DFT results

Compound & Space group & Method & Result \\
\hline
CrNiIr₂ & P4/mmm, tetragonal & r²SCAN & states at Fermi level with spin-orbit coupling 1.21 per eV per atom; cohesive energy with spin-orbit coupling 5.34 eV/atom \\
Hg₃Nb₂(SO₄)F₁₀ & Fdd2, orthorhombic & r2SCAN+rVV10 & calculated least direct gap with spin-orbit coupling 2.76 eV \\
CdSn₂S₃ & Imm2, orthorhombic & HSE06 & calculated band gap 0.86 eV \\
Y2Ru3Cu & R-3m & r²SCAN & nearest neighbours (Ru–Ru) 2.63 Å; nearest neighbours (Ru–Cu) 2.65 Å; nearest neighbours (Y–Ru) 3.07 Å \\
Sc₄MgZnGa₂ & R3̄m, rhombohedral & r²SCAN & resistivity times mean free path along worst axis 23.3 ×10⁻¹⁶ Ω m² \\
RuPd₇ & Fm3̄m, cubic & r²SCAN & nearest neighbours (Pd–Pd) 2.76 Å; nearest neighbours (Ru–Pd) 2.76 Å \\
Pd2AuBi2 & C2/m & r²SCAN & width of hyperbolic range 0.00 eV; mean interband ε2 from 800 to 2500 nm 46 \\
KAg₂UCl₈ & P1̄, triclinic & r2SCAN+U shifted to the HSE06 gap & refractive index at long wavelengths 1.87; electronic permittivity 3.50; refractive index at 589 nm 1.88; birefringence at long wavelengths 0.173; birefringence at 589 nm 0.138; onset of direct absorption at 1 per μm 1.61 eV \\